a-InGaZnO (In:Ga:Zn = 5:1:6), O atom (bonded to 1 In and 3 Zn; 2.95 Å from the defect) at interstitial H (charge -1; as H on metal; nearest metals Zn at 1.7 Å, Zn at 1.8 Å, Zn at 2.9 Å, Zn at 2.9 Å and In at 3.1 Å) by LAK on r2SCAN geometries (remark: such values missed their lab check; a learned potential made the glass; usually not the lowest form at this charge) → quadrupole coupling C_Q of ¹⁷O 1.25 MHz
amorphous In-Zn mixed oxide with a molar In-to-Zn ratio of 1:5, O atom (bonded to 1 In and 3 Zn; 3.59 Å from the defect) at an O vacancy holding one H (charge +1; as H on metal; the missing O was bonded to 4 Zn; nearest metals Zn at 1.9 Å, Zn at 2.0 Å, Zn at 2.1 Å, Zn at 3.1 Å and Zn at 3.1 Å) by r2SCAN (remark: not checked against measurements; a learned potential made the glass; without the cell's charged background, about 0.2 eV higher per unit of positive charge; with the core hole its sign may differ) → initial-state O 1s binding-energy shift (relative to its element's mean in the defect-free film) -0.27 eV, initial-state O 1s binding-energy shift (relative to the same atom without the defect) -0.16 eV
RuSi (Pm-3m), interstitial Br, under 1 bar each of HBr and H2, if no compound forms by RPBE on rescaled r2SCAN geometries (remark: not checked against measurements; the small cell strains the interstitial, raising its energy) → log10 of the solubility in Br atoms per host atom (100 °C) -150.3, log10 of the solubility in Br atoms per host atom (400 °C) -85.1, log10 of the solubility in Br atoms per host atom (800 °C) -54.8
perovskite (SrHfO3)_8 containing 1 Sr-site Na and 1 O-site F, lowest arrangement found, stress-free, space group Pm, pseudocubic axes a ≤ b ≤ c by LDA (remark: the same calculation in PBEsol on the r2SCAN+rVV10 structure missed its lab check) → optical permittivity along a 4.39, optical permittivity along b 4.25, optical permittivity along c 4.37
wurtzite AlN (P63mc), Ga on Al's site next to Mg on Al's site, charge 0, spin 1/2, about Cs symmetry, nucleus: N with 3 Al at 1.84 to 1.88 Å and 1 Mg at 1.99 Å, 3.31 Å from the atom with the most spin, mean of 2 alike by HSE06 (remark: the sign means little, as η is near 1) → quadrupole coupling eQVzz/h of ¹⁴N 0.52 MHz, field-gradient asymmetry η 0.95
amorphous In-Ga-Zn oxide (In:Ga:Zn = 2:1:1), Ga atom (bonded to 6 O; 3.47 Å from the defect) at two interstitial H from a split H2 (charge 0; as one H on metal and a hydroxyl; the metals nearest to either H are In at 1.7 Å, Zn at 2.5 Å, Ga at 2.6 Å, In at 2.6 Å and Ga at 3.0 Å) by LAK on r2SCAN geometries (remark: such values missed their lab check; a learned potential made the glass; the structure isn't a minimum in HSE06) → quadrupole coupling C_Q of ⁷¹Ga -22.6 MHz
transition state of the gas-phase ligand exchange Ti(N(CH3)2)3Cp + Si2H6 → TiH(N(CH3)2)2Cp + CH3N(CH3)SiH2SiH3, singlet path by ωB97X-D3(BJ) → Si-N distance (forming bond) 2.20 Å, Si-N Mayer bond order (forming bond) 0.33
monoclinic ZrO2 (P21/c), Ga incorporated on the Zr sublattice complexed with Sc incorporated on the Zr sublattice, charge -1, spin 1/2, about C1 symmetry, nucleus: Zr with 7 O at 2.05 to 2.28 Å, 2.28 Å from the atom with the most spin by HSE06 (remark: this charge is never the stable one; the isotropic part is numerically unsure by about 3 MHz; the isotropic part lacks core polarization) → principal ⁹¹Zr hyperfine value (smallest in size) 9.05 MHz, principal ⁹¹Zr hyperfine value (middle in size) 9.61 MHz, principal ⁹¹Zr hyperfine value (largest in size) 11.1 MHz
atomic oxygen on the (110) surface of molybdenum precovered with 2.3 ethylcyclopentadienyl groups per square nanometer, 1.75 nm² cell by rev-vdW-DF2 → shortest bond from adsorbate O to surface Mo 2.01 Å
beta-Ga2O3 (C2/m), F on O's site next to a vacancy of Ga, on the Ga site with 4 O neighbours at a mean 1.84 Å and the O site with 3 Ga neighbours at a mean 1.91 Å, net spin 1 μB at charge -1 and 0 μB at charge -2, in a metastable form at charge -2 by HISS (remark: such values missed their lab check) → relaxation energy (charge -1, from the geometry of charge -2) 1.40 eV, Huang Rhys factor (charge -1, from the geometry of charge -2) 34, effective phonon energy (charge -1, along the -1/-2 configuration coordinate) 37 meV, relaxation energy (charge -2, from the geometry of charge -1) 1.43 eV, Huang Rhys factor (charge -2, from the geometry of charge -1) 32, effective phonon energy (charge -2, along the -1/-2 configuration coordinate) 40 meV
diamond-cubic Ge (Fd-3m), Bi on Ge's site next to C on Ge's site, at the measured lattice, charge 0, spin 1/2, about C3v symmetry, nucleus: Ge with 4 Ge at 2.45 Å, 10.5 Å from the atom with the most spin, mean of 3 alike by DD-PBE0 on HSE06 geometries → net spin on the atom (in its Voronoi cell) 0.009 electrons
amorphous InGaZnO4 with 6.9 OH/nm², band of the bend of OH bonded to Al and Zn (mixed with the bend of OH bonded to two Zn; the higher in wavenumber of 2 such; one mode per cell) at the reacting site after the step O-AlCl2* + H2O → O-AlCl(OH)* + HCl (earlier: AlCl3 monomer binds at O-H and loses Cl as HCl), 1.2 nm² cell by PBEsol (remark: not checked against measurements; one small patch, and a learned potential made the glass; the product may have lower forms) → infrared intensity (per cell, field normal to the surface) 23 km/mol
HfS2 (P-3m1) with P on 1.04% of the S sites (3.1×10²⁰ cm⁻³), bulk layered crystal, periodic array of neutral dopants, at the undoped r2SCAN+rVV10 lattice, no spin-orbit coupling by TASK on r2SCAN+rVV10 geometries (remark: not checked against measurements; one dopant per cell can't show mixed charge states) → number of free carriers per dopant in the host's bands 0.00
cubic ordered In0.25Al0.75P (P-43m), Cu incorporated on the Al sublattice, an ordered alloy by HSE06 (remark: less sure for a partly filled d or f shell; the host's gap may be too narrow; this method missed its lab check) → transition level above valence band (0/-1) 0.60 eV, transition level below conduction band (0/-1) 1.80 eV, transition level above valence band (-1/-2) 1.27 eV, transition level below conduction band (-1/-2) 1.13 eV
next CH3 adsorbed on the (0001) face of ruthenium with an existing adlayer of 5.9 CH3/nm², 1.02 nm² cell by optB88-vdW//rev-vdW-DF2 (remark: the same calculation in rev-vdW-DF2 missed its lab check on clean surfaces) → adsorption energy (negative if bound) -2.14 eV, change in adsorption energy from the clean surface (positive if weaker) 0.20 eV
amorphous Ga-Zn mixed oxide with a molar Ga-to-Zn ratio of 1:2, O atom (bonded to 1 Ga and 2 Zn; 3.89 Å from the defect) at interstitial H (charge -1; as a hydroxyl; nearest metals Zn at 2.5 Å, Ga at 2.5 Å, Zn at 2.6 Å, Ga at 2.7 Å and Zn at 2.8 Å) by r2SCAN (remark: such values missed their lab check; a learned potential made the glass; it may ionize in a larger cell; metals trap two of the electrons, and in HSE06 such forms are almost never as stable as charge +1) → quadrupole coupling C_Q of ¹⁷O 5.66 MHz, field-gradient asymmetry η 0.36
cubic NbC (Fm-3m), F at an interstitial site, most stable site, F taken from HF with release of H2 by r2SCAN+rVV10 on rescaled r2SCAN geometries (remark: not checked against measurements; the defect's cell may have distorted, which slightly raises its energy) → solution energy (without zero-point energy) 4.07 eV, solution energy (with zero-point energy from r2SCAN) 4.01 eV
CH3-terminated α-cristobalite SiO2(101) (4.9 Si-CH3/nm²), O atom (in O4Ru; bonded to Ru, and to C of the surface) of reacted RuO4 (turned into CH3O4Ru (with CH3 from the slab, on Si)), coverage 0.61 per nm² by r2SCAN+rVV10 (remark: other products may be lower) → bond length O-Ru 1.87 Å, bond length O-C (to the surface) 1.42 Å, height above the adsorbate-free surface's top heavy atom 1.8 Å
clean (-111) surface of HfO2 in the monoclinic phase, band of the Mo-O stretch of O bonded to Mo (one mode per cell) at the reacting site after the step MoF6 → MoF5* + F*, 1.3 nm² cell by r2SCAN+rVV10 (remark: other bonds also changed, which the equation doesn't show; the product may have lower forms) → mean length of the stretching bonds 1.653 Å, Cartesian force constant between the bond's two atoms (along the bond) 54.3 eV/Å²
AlH(CH3)2F(a) → AlH(CH3)2(a) + F(a) on RuAl(110)-Al/Ru by RPBE//rev-vdW-DF2 (remark: this method puts whole depositions too far uphill) → reaction energy (each species adsorbed separately) 0.00 eV
cubic CoAl (Pm-3m), in compression along [100], other stresses relaxed by RPBE (remark: past the first instability in r2SCAN) → true compressive stress (at 8% compressive strain) 24.9 GPa, true compressive stress (at 10% compressive strain) 33.9 GPa, true compressive stress (at 12% compressive strain) 44.0 GPa, true compressive stress (at 14% compressive strain) 55.5 GPa, true compressive stress (at 16% compressive strain) 67.9 GPa, true compressive stress (at 18% compressive strain) 79.8 GPa
argutite (GeO2), Zn incorporated on the Ge sublattice, charge +1, spin 3/2, about C2h symmetry, nucleus: O with 3 Ge at 1.89 to 1.90 Å, 2.62 Å from the atom with the most spin, mean of 4 alike by r2SCAN on HSE06 geometries (remark: in a test radical the isotropic part was over 25% off the all-electron value) → isotropic ¹⁷O hyperfine coupling a -1.77 MHz, axial ¹⁷O hyperfine coupling b (A∥ = a + 2b) -2.56 MHz
interstitial H near the Ge(111)/GeO2 interface, 6.2 Å into the Ge from interface 1, bonded to 2 Ge at charge +1, bonded to 1 Ge at charge -1 by TASK (remark: one site in one model; a metastable level in HSE06; the same calculation in HSE06 missed its lab check) → transition level above valence band of Ge (+1/0) 0.41 eV, transition level above valence band of Ge (0/-1) 0.10 eV
a-InGaZnO (In:Ga:Zn = 2:3:1), O atom (bonded to 2 In and 1 Ga; 3.66 Å from the defect) at an O vacancy (charge 0; the missing O was bonded to 2 In and 2 Ga; nearest metals In at 1.9 Å, Ga at 1.9 Å, Ga at 2.4 Å, In at 2.4 Å and In at 3.6 Å) by r2SCAN (remark: such values missed their lab check; a learned potential made the glass) → quadrupole coupling C_Q of ¹⁷O 6.34 MHz, field-gradient asymmetry η 0.37
vacancy on an O site with F incorporated, near the interface of Al2O3 on In0.5Ga0.5As(001) with As termination, 1.8 Å into the amorphous Al2O3 from interface 1, the upper As-terminated (001) face of In0.5Ga0.5As against Al2O3 by HSE06 (remark: one site in one model; not checked against measurements) → binding energy (positive if bound) relative to a free F atom (charge 0 before and after) 5.69 eV, binding energy (positive if bound) relative to a free F atom (charge -1 before and after) 6.48 eV, binding energy (positive if bound) relative to a free F atom (Fermi level at the VBM of In0.5Ga0.5As) 6.24 eV, binding energy (positive if bound) relative to a free F atom (Fermi level at mid-gap of In0.5Ga0.5As) 5.98 eV, binding energy (positive if bound) relative to a free F atom (Fermi level at the CBM of In0.5Ga0.5As) 5.77 eV
monoclinic HfO2(001) slab supported on non-crystalline SiO2, Hf atom (bonded to 5 O at 1.92 to 2.18 Å; 3.6 Å from the defect's centre; 1.2 Å into the monoclinic HfO2 from the interface) at an O vacancy (charge +2; 3.4 Å into the monoclinic HfO2 from the interface) in a stack by r2SCAN ΔSCF on HSE06 geometries (remark: atoms' shifts narrowly missed their lab check; one small model of the interface; atoms move off their sites; the defect has rebonded away from its first site; the frozen core made Hf's shifts 21% too large in test molecules) → core-level Hf 4f binding-energy shift (relative to the same atom without the defect) 1.19 eV
θ-CuAl2 symmetric tilt grain boundary (112)[1-10] with substitutional Mo on Al sites, 1.21 solute atoms per nm² by r2SCAN (remark: not checked against measurements; may include another fault beside the boundary; a lower structure may exist) → segregation energy from the same sort of site in bulk CuAl2 (negative if bound) (most stable site) -0.74 eV
4H-SiC (P63mc), P incorporated on the C sublattice complexed with Sc incorporated on the Si sublattice, 4H polytype, charge +1, spin 1/2, on the quasi-cubic site of C and the quasi-cubic site of Si, about Cs symmetry, nucleus: Si with 4 C at 1.84 to 1.94 Å, 1.91 Å from the atom with the most spin by HSE06 (remark: the isotropic part lacks core polarization) → isotropic ²⁹Si hyperfine coupling a 21.3 MHz, axial ²⁹Si hyperfine coupling b (A∥ = a + 2b) 0.67 MHz
a-SiO2 on a-InGaZnO4, O atom (bonded to 2 Zn at 1.93 to 2.03 Å, 1 Ga at 1.95 Å and 1 In at 2.04 Å; 2.6 Å from the defect's centre; 3.4 Å into the amorphous InGaZnO4 from the interface) at an O vacancy with added Cl (charge +1; 3.3 Å into the amorphous InGaZnO4 from the interface) in a stack by r2SCAN ΔSCF on HSE06 geometries (remark: atoms' shifts narrowly missed their lab check; one small model of the interface; includes a wider rearrangement of the stack) → core-level O 1s binding-energy shift (relative to the mean line inside the amorphous InGaZnO4 without the defect) 1.00 eV
AlP (F-43m) with Cd on 6.25% of the Al sites (1.5×10²¹ cm⁻³), periodic array of neutral dopants, at the undoped r2SCAN lattice, no spin-orbit coupling by r2SCAN (remark: not checked against measurements) → shift on doping of the lowest level into which the valence band edge splits -0.488 eV, spectral weight of the lowest level into which the valence band edge splits 18 %, shift on doping of the second-lowest level into which the valence band edge splits 0.223 eV, spectral weight of the second-lowest level into which the valence band edge splits 77 %
clean InSb(110), reaction PH2C(CH3)3(g) → PHC(CH3)3* + H* (dissociative adsorption; PHC(CH3)3 goes to the In atom and H to the Sb atom) at two bonded surface atoms (bare In and bare Sb), 1.80 nm² cell by rev-vdW-DF2//r2SCAN+rVV10 (remark: r2SCAN+rVV10 missed its lab check on barriers) → activation barrier (from the adsorbed state) 1.54 eV, transition-state energy (relative to the separated reactants) 0.67 eV, reverse barrier 0.87 eV
Mo in place of one Si atom 4.5 Å below the Mo/Si-terminated tetragonal MoSi2(110) surface by rev-vdW-DF2 → height of Mo above the clean surface's top atoms -4.23 Å, displacement of Mo from the lattice site 0.32 Å, distance from Mo to the nearest Mo 2.49 Å, distance from Mo to the nearest Si 2.53 Å, Bader charge of Mo 0.31 e, largest displacement of a host atom 0.18 Å